SrTi2HfO6 (R32), under 6 GPa pressure; HSE06; total magnetic moment per atom 0.2 Bohr magnetons per atom
hexagonal WSi2 (P6222), -1.2% biaxial strain in the (0001) plane; PBE (remark: doubtful: the gap is so narrow that the bands may be crossed or inverted); computed E_g^dir 0.668 eV
LiLaRu2O6 (P4/mmm), under 10 GPa pressure; PBE; lattice parameter a 3.890 Å; cell length c 7.597 Å; mass per unit volume 6.415 g/cm^3; average distance from each atom to its closest neighbor 2.064 Å; minimum first-shell coordination distance d_min of La 2.603 Å; maximum distance from La to its first-shell neighbors 2.750 Å
D022 Mn3Ga (I4/mmm), +2% uniaxial strain along [100]; PBEsol; cell length c 6.946 Å; mass per unit volume 8.060 g/cm^3; average distance from each atom to its closest neighbor 2.516 Å; minimum first-shell coordination distance d_min of Mn 2.508 Å; maximum distance from Mn to its first-shell neighbors 2.639 Å; average Poisson strain -0.904 % [lab value: unstrained Mn3Ga (D022, I4/mmm): a = 3.901, c = 7.12 Å; unstrained Mn3Ga (tetragonal, I4/mmm): density 7184 kg/m³ (300 K, from X-ray cell)]
Eu2Cu3As4 (Ibam); PBE+U; enthalpy of formation -0.6 eV/atom
ordered Hg0.5Zn0.5S (P3m1); PBEsol; lowest optical phonon frequency at Γ (imaginary shown as negative) 39.87 cm⁻¹
ZnSiAs2 (P4/mmm); vdW-DF (remark: doubtful: it relaxed to a cell whose proportions differ from the given one's by over 8%); enthalpy of formation 0.5 eV/atom [lab value: ZnSiAs2 (I-42d): formation enthalpy -92.9 kJ/mol]
GaAlNP (Pmm2), -2% isotropic strain within the (001) plane; PBE; ΔE vs. the undeformed cell 7.200 meV/atom; average in-plane stress (tensile positive) -3.461 GPa
ZrNb2V3N6 (P3m1), +1% axial strain in the [0001] direction; PBE; lattice parameter a 2.917 Å; cell length c 16.24 Å; mass per unit volume 7.131 g/cm^3; average distance from each atom to its closest neighbor 2.141 Å; minimum first-shell coordination distance d_min of N 2.078 Å; maximum distance from N to its first-shell neighbors 2.512 Å
Ti2S3Se (P3m1); PBE+D3(BJ) (remark: doubtful); N(E) within ~0.2 eV of E_F 0.302 states/eV per atom
ordered In0.5Ga0.5N (P3m1); PET-OMat-S (machine-learned potential); G_VRH 76.68 GPa; Young's modulus (Voigt–Reuss–Hill average) 193.8 GPa; elastic stiffness c11 241.0 GPa; elastic stiffness c12 86.80 GPa; elastic stiffness c13 72.77 GPa; elastic stiffness c33 285.3 GPa
HfNbTi2O8 (P422), -2.4% biaxial strain in the (100) plane; SevenNet-0 (machine-learned potential) (remark: doubtful: the cells may differ in a second way, such as a distortion that only some of them made, so their differences needn't come from the stated change); V/N 10 Å³/atom